Calculated properties

With r²SCAN, we obtain for tetragonal Mg-Pt-Au compound Mg3Pt2Au (P4/mmm, no. 123) a volume of 16.1 Å³ per atom.